Calculated properties

Crystal & Case & Functional & Remark & Result \\
\hline
aqueous oxidation of the Si-B bond of SiF3-BH3⁻ (a cluster model of boron-doped silicon) by peracetic acid & 3 further explicit waters, etchant at 1 mol/L, multistep oxidation & PBE0-D3(BJ)/SMD//B3LYP-D4 & this method missed its lab check & Gibbs energy of the reactant complex relative to the separated reactants (25 °C) 25.4 kJ/mol; Gibbs energy of the intermediate relative to the separated reactants (adduct, 25 °C) 93.3 kJ/mol; Gibbs energy of the second transition state relative to the separated reactants (B-O forms, Si-B breaks, O-O breaks and H transfer, 25 °C) 103.0 kJ/mol; Gibbs energy of the product complex relative to the separated reactants (25 °C) -415.8 kJ/mol \\
the aqueous cleavage of the Si-P bond of Si(OH)3-PH2 (a cluster model of phosphorus-doped silicon) by HF & 3 further explicit waters, etchant at 1 mol/L, associative path & r2SCAN-D4/SMD//B3LYP-D4 & this method missed its lab check & Gibbs energy of the reactant complex relative to the separated reactants (25 °C) 13.8 kJ/mol; Gibbs energy of the first transition state relative to the separated reactants (Si-F forms and 2 H transfers, 25 °C) 54.9 kJ/mol; Gibbs energy of the intermediate relative to the separated reactants (adduct, 25 °C) 29.0 kJ/mol; Gibbs energy of the second transition state relative to the separated reactants (Si-P breaks and H transfer, 25 °C) 39.5 kJ/mol; Gibbs energy of the product complex relative to the separated reactants (25 °C) -86.6 kJ/mol \\
the aqueous cleavage of the Si-Si bond of SiF-Si at a corner of a ten-atom cage cut from silicon and capped with H, as on a (111) face (a cluster model of silicon) by water (helped by NH3) & 3 further explicit waters, etchant at 1 mol/L, associative path & ωB97M-V/SMD//B3LYP-D4 & this method missed its lab check & Gibbs energy of the reactant complex relative to the separated reactants (25 °C) 30.6 kJ/mol; Gibbs energy of the first transition state relative to the separated reactants (Si-O forms and H transfer, 25 °C) 49.5 kJ/mol; Gibbs energy of the first intermediate relative to the separated reactants (adduct, 25 °C) 18.4 kJ/mol; Gibbs energy of the second intermediate relative to the separated reactants (with the bond broken and a new group on the center, 25 °C) 29.2 kJ/mol; Gibbs energy of the third transition state relative to the separated reactants (H transfer, 25 °C) 49.8 kJ/mol; Gibbs energy of the product complex relative to the separated reactants (25 °C) -62.6 kJ/mol \\
Ge–Ge bond rupture on H₂O attack in aqueous medium (germanium represented by the cluster Ge(GeH$_3$)(OH)$_2$–GeH$_3$) & 1 further explicit water, in pure water, direct path with no adduct & r2SCAN-D4/SMD//B3LYP-D4 & this method missed its lab check & Gibbs energy of the reactant complex relative to the separated reactants (25 °C) 9.3 kJ/mol; Gibbs energy of the transition state relative to the separated reactants (Ge-O forms, Ge-Ge breaks and H transfer, 25 °C) 146.0 kJ/mol; Gibbs energy of the product complex relative to the separated reactants (25 °C) 4.7 kJ/mol \\
Sn(OH)–OSnOH + H2O (aqueous Sn–O cleavage, SnO cluster model) & 3 further explicit waters, in pure water, hydrolysis & PBE0-D3(BJ)/SMD//B3LYP-D4 & this method missed its lab check; includes the metal's uptake of water; the metal may hold too few waters; forms with a further bridge, which can be much lower, were left out & Gibbs energy of the reactant complex relative to the separated reactants (25 °C) -75.6 kJ/mol; Gibbs energy of the product complex relative to the separated reactants (25 °C) -61.4 kJ/mol \\
the aqueous oxidation of the Ge-H bond of Ge(SiH3)3-H (a cluster model of SiGe) by H2O2 with HF & 3 further explicit waters, etchant at 1 mol/L, its parts already together, one-step oxidation & ωB97M-V/C-PCM//B3LYP-D4 & this method missed its lab check & Gibbs energy of the reactant complex relative to the separated reactants (25 °C) 40.9 kJ/mol; Gibbs energy of the product complex relative to the separated reactants (25 °C) -330.0 kJ/mol \\
F⁻-induced Si–O bond scission in Si(CH$_3$)(OH)$_2$–OSiH$_3$ (low-k SiCOH cluster model) in aqueous solution & no further explicit waters, etchant at 1 mol/L, associative path & DLPNO-CCSD(T)/CBS//B3LYP-D4 plus ωB97M-V/SMD solvation & this method missed its lab check; with so few waters the separated reactants lie too high, so the etchant seems too reactive & Gibbs energy of the reactant complex relative to the separated reactants (25 °C) -39.7 kJ/mol; Gibbs energy of the first transition state relative to the separated reactants (Si-F forms, 25 °C) -9.8 kJ/mol; Gibbs energy of the intermediate relative to the separated reactants (adduct, 25 °C) -35.9 kJ/mol; Gibbs energy of the second transition state relative to the separated reactants (Si-O breaks, 25 °C) -8.5 kJ/mol; Gibbs energy of the product complex relative to the separated reactants (25 °C) -34.5 kJ/mol \\
HF + H$_3$O⁺ etching of the B–N bond of B(NH$_2$)$_2$–NHB(NH$_2$)$_2$ in water, a cluster representation of boron nitride & 3 further explicit waters, etchant at 1 mol/L, its parts already together, associative path & PBE0-D3(BJ)/SMD//B3LYP-D4 & this method missed its lab check & Gibbs energy of the reactant complex relative to the separated reactants (25 °C) -46.6 kJ/mol; Gibbs energy of the first transition state relative to the separated reactants (B-F forms, 25 °C) -15.1 kJ/mol; Gibbs energy of the first intermediate relative to the separated reactants (adduct, 25 °C) -70.8 kJ/mol; Gibbs energy of the second transition state relative to the separated reactants (H transfer, 25 °C) -68.9 kJ/mol; Gibbs energy of the second intermediate relative to the separated reactants (adduct, 25 °C) -104.5 kJ/mol; Gibbs energy of the third intermediate relative to the separated reactants (adduct, 25 °C) -61.0 kJ/mol \\
SiGe oxide etching by OH⁻(aq) (cluster Ge(OH)$_3$-OSiH$_3$, Ge-O bond broken) & no further explicit waters, etchant at 1 mol/L, associative path & r2SCAN-D4/SMD//B3LYP-D4 & this method missed its lab check; with so few waters the separated reactants lie too high, so the etchant seems too reactive & Gibbs energy of the reactant complex relative to the separated reactants (25 °C) -62.4 kJ/mol; Gibbs energy of the first transition state relative to the separated reactants (Ge-O forms and H transfer, 25 °C) -19.9 kJ/mol; Gibbs energy of the intermediate relative to the separated reactants (adduct, 25 °C) -85.5 kJ/mol; Gibbs energy of the second transition state relative to the separated reactants (Ge-O breaks, 25 °C) -49.7 kJ/mol; Gibbs energy of the product complex relative to the separated reactants (25 °C) -64.4 kJ/mol \\